* Ba2RhIr3Sb4 in P-4m2: r²SCAN formation enthalpy -0.65 eV per atom
* orthorhombic Cr2PtN in Pmmn, orthorhombic: r²SCAN largest sphere-integrated spin magnetic moment 2.41 μB
* orthorhombic AuSn3Sb2 in Immm, orthorhombic: r²SCAN+rVV10 worst-axis ρ0λ 10.9 ×10⁻¹⁶ Ω m²
* monoclinic Pb4Zr3TiO12 in Cm, monoclinic: r²SCAN shifted to the HSE06 gap zero-frequency electronic refractive index 2.32, optical dielectric constant 5.38, refractive index n (λ = 589 nm) 2.40, optical anisotropy Δn in the long-wavelength limit 0.058, 589 nm birefringence 0.070, Abbe number Vd 22
* Tl2BiScS4 in P2/m: r²SCAN+rVV10 average QTAIM atomic volume of Tl 28.7 Å3, average QTAIM atomic volume of Bi 21.2 Å3, average QTAIM atomic volume of Sc 10.6 Å3, average QTAIM atomic volume of S 27.5 Å3
* D022 ZrAl3 in I4/mmm: r²SCAN ⟨ε2^inter⟩ (800–2500 nm) 16
* Sr3PtAu in Cmmm: r²SCAN free-carrier plasma energy without interband screening 2.02 eV, minimum Drude plasma frequency over polarization directions 1.80 eV, lowest plasmon energy 7.25 eV, quasi-static Q_LSPR (−ε1/ε2) at 633 nm 0.50, solar absorptance of an opaque sample 47 %, luminous transmittance T_lum for a 10 nm thin film 52 %
* trigonal SrSiTeO6 in P312, trigonal: r²SCAN K0 122 GPa
* hexagonal ZnGa4Sn in P6/mmm, hexagonal, 119Sn Mössbauer resonance: r²SCAN Sn isomer shift relative to CaSnO3 or SnO2 3.12 mm/s, quadrupole splitting (QS) at the Sn site -0.44 mm/s, tin electric field gradient (Vzz) 5.29 ×10²¹ V/m², EFG asymmetry parameter η at the Sn site 0.00
* Cu2SeBr3 in C2/m: r²SCAN+rVV10 total magnetic moment per atom 0.09 Bohr magnetons per atom
* hexagonal V2SiC in P6_3/mmc, hexagonal: r²SCAN Im ε_inter at ħω = 0.5 eV 41, Im ε_inter at ħω = 0.75 eV 33, Im ε_inter at ħω = 1 eV 22, Im ε_inter at ħω = 1.25 eV 31, Im ε_inter at ħω = 1.5 eV 43, Im ε_inter at ħω = 2 eV 19
* monoclinic K4Cu8Te11 in C2/m, monoclinic: r²SCAN+rVV10 density of states at the Fermi level 0.10 per eV per atom
* triclinic GaBi in P-1, triclinic: HSE theoretical energy band gap 0.00 eV
* monoclinic Sn(SO4)2 in C2/m, monoclinic: r²SCAN+rVV10 electron density-of-states effective mass 0.84 mₑ, electron effective density of states (Nc) at 300 K 1.9e+19 per cm³, energy separation between the two lowest conduction bands 3.93 eV, hole mass 11 mₑ, mh* (DOS) 21 mₑ, effective DOS Nv (T = 300 K) 2.5e+21 per cm³
* trigonal TaNb3Zn8 in P3m1, trigonal: r²SCAN cell volume per atom 14.7 A^3/atom
* Kurrol's salt (NaPO3) in P2_1/c, monoclinic: r²SCAN effective mass of electrons 0.53 mₑ
* Ca2InSi2 in Cmmm: r²SCAN Im ε_inter at ħω = 0.5 eV 24, Im ε_inter at ħω = 0.75 eV 11, Im ε_inter at ħω = 1 eV 11, Im ε_inter at ħω = 1.25 eV 17, Im ε_inter at ħω = 1.5 eV 19, Im ε_inter at ħω = 2 eV 17
* cubic Nb6MnIn in Pm-3, cubic: r²SCAN stiffness coefficient c11 304 GPa, stiffness coefficient c12 84.5 GPa, stiffness coefficient c44 71.4 GPa
* tetragonal Y4RuPd3 in P4/mmm, tetragonal: r²SCAN CIELAB lightness L* 77, CIE 1976 a* coordinate 0.00, CIELAB b* 12, C* 12
* monoclinic YPdSi3 in P2/m, monoclinic: r²SCAN Re εr at 633 nm wavelength 5.0, dielectric loss factor ε″ at 633 nm wavelength 18
* La10Sn4N3 in I4/mmm: r²SCAN ħω_p 2.76 eV, root mean square (RMS) electron velocity on the Fermi surface 3.55 ×10⁵ m/s, resistivity–mean free path product (ρλ) 24.2 ×10⁻¹⁶ Ω m², minimum plasma energy ħω_p 1.60 eV, largest intraband plasma frequency 3.18 eV, product of bulk resistivity and mean free path (ρ0λ) along the optimal axis 18.8 ×10⁻¹⁶ Ω m²
* orthorhombic NbPtAu in Cmcm, orthorhombic: r²SCAN Nb–Pt nearest-neighbor distance 2.81 angstrom, nearest-neighbour Au–Au distance 2.83 angstrom
* ZnCr2(PO4)2 in C2/c: r²SCAN+U oxygen 2p occupation number per atom 5.1, centre of gravity of the occupied O 2p states with respect to the top of the valence band -5.64 eV
* tetragonal Hf3RhIr2 in P4/mmm, tetragonal: r²SCAN theoretical energy band gap 0.00 eV
* tetragonal Sr2InGa3Al4 in P-4m2, tetragonal: r²SCAN Re εr at 633 nm wavelength 5.8, dielectric loss factor ε″ at 633 nm wavelength 31
* trigonal BaCaAg2Zn2 in P-3m1, trigonal: r²SCAN free-carrier plasma energy without interband screening 4.52 eV, minimum Drude plasma frequency over polarization directions 2.35 eV, lowest plasmon energy 7.26 eV, quasi-static Q_LSPR (−ε1/ε2) at 633 nm 0.92, solar absorptance of an opaque sample 31 %, luminous transmittance T_lum for a 10 nm thin film 37 %
* tetragonal Ti4Sn2N in I4/mmm, tetragonal: r²SCAN Ti 3d projected DOS at the Fermi level (states/eV per Ti atom) 1.12, Sn 5s projected DOS at the Fermi level (states/eV per Sn atom) 0.015, Sn 5p projected DOS at the Fermi level (states/eV per Sn atom) 0.18, N 2p projected DOS at the Fermi level (states/eV per N atom) 0.094
* triclinic C16H18Cl2O2Sn in P-1, triclinic: r²SCAN+rVV10 tin electric field gradient (Vzz) -40.5 ×10²¹ V/m², EFG asymmetry parameter η at the Sn site 0.27
* monoclinic Au2Se3 in C2/c, monoclinic: r²SCAN+rVV10 shifted to the HSE06 gap theoretical absorption threshold measured from the band-gap energy 0.15 eV, threshold energy for direct absorption of 10 per micrometer 0.85 eV, absorption coefficient at 589 nm from direct transitions 52 per μm, ideal solar cell efficiency η (thickness L = 0.5 μm, direct absorption) 11.8 %
* cubic Mo3Co2N in P4_132, cubic: r²SCAN molybdenum electric field gradient (Vzz) 8.80 ×10²¹ V/m², EFG asymmetry parameter η at the Mo site 0.33, magnitude of CQ(Mo) 4.68 MHz, frequency of the uppermost Mo NQR line 1.38 MHz, cobalt electric field gradient (Vzz) -0.46 ×10²¹ V/m², EFG asymmetry parameter η at the Co site 0.00
* Rb3TaTe2Se2 in Fmm2: r²SCAN+rVV10 selenium electric field gradient (Vzz) -2.48 ×10²¹ V/m², EFG asymmetry parameter η at the Se site 0.64
* triclinic Fr3CuF6 in P-1, triclinic: r²SCAN hull distance 0.0 meV per atom, mass per unit volume 6.53 g/cm^3, ΔEf with SOC -2.498 eV per atom